Formula & Case & Theory & Remark & E$_{vac}$ − E$_{VBM}$ [eV] \\
\hline
tungsten disulfide & ultrathin sheet, bilayer, 180° twist, S on top of W & optB88-vdW & - & 5.57 \\
indium monotelluride & ultrathin sheet, bilayer, 180° twist, Te above a hollow site & PBE+D3(BJ) & - & 4.96 \\
BiSbSeTe$_{2}$ & ultrathin sheet, bilayer, 0° twist, Te atop Te & r²SCAN+rVV10 & doubtful & 5.04 \\
Sb$_{2}$Se$_{2}$Te & ultrathin sheet, bilayer, 180° twist, Se on top of Sb & PBE+D3(BJ) & doubtful & 4.57 \\
BiSbSe$_{3}$ & ultrathin sheet, bilayer, 0° twist, Se atop Sb & HSE06+D3(BJ) & doubtful & 5.61 \\
ZrSeTe & ultrathin sheet, bilayer, 180° twist, Te on top of Zr & PBE+D3(BJ) & doubtful: the smearing may have much effect on the result & 5.32 \\
molybdenum ditelluride & ultrathin sheet, bilayer, 180° twist, Te on top of Mo & PBE & - & 4.76 \\
germanium carbide & ultrathin sheet, bilayer, 180° twist, C on top of Ge & HSE06 & - & 5.34 \\
WSeTe & sheet, two layers, parallel, Te over a hollow & LDA & doubtful & 5.23 \\
Ga$_{2}$SeS & ultrathin sheet & PBE+D3(BJ) & doubtful & 5.92 \\
ZrSSe & sheet & optB88-vdW & doubtful & 6.05 \\
Bi$_{2}$Te$_{2}$S & ultrathin sheet, bilayer, 0° twist, Te atop Te & r²SCAN+D3(BJ) & - & 5.51 \\
MoSSe & ultrathin sheet & r2SCAN & doubtful & 5.46 \\
GeSb$_{2}$S$_{4}$ & ultrathin sheet & LDA & doubtful & 6.00 \\
BiSbSTe$_{2}$ & ultrathin sheet & PBE+D3(BJ) & doubtful & 6.02 \\
AuInSe2 & sheet & PBE+D3(BJ) & doubtful: the k-mesh, or the interpolation on it, may be too coarse & 4.54 \\